Computed values

monoclinic Li2NiP2O7 (No. 4) by r²SCAN+U => mass density 3.06 g/cm³, formation energy with respect to competing phases 9 meV/atom
rhombohedral thallium indium sulfide (No. 166) by r2SCAN => mass density 6.56 g/cm³, formation energy with respect to competing phases -18 meV/atom, cohesive energy 3.30 eV per atom
thallium jarosite (TlFe3(SO4)2(OH)6) by r²SCAN+U => mass density 4.00 g/cm³, formation energy with respect to competing phases -13 meV/atom
tetragonal HfV2Ga4 (No. 139) by r2SCAN => mass density 8.65 g/cm³, formation energy with respect to competing phases -41 meV/atom, cohesive energy 4.31 eV per atom, total density of states (TDOS) at E_F 0.17 per eV per atom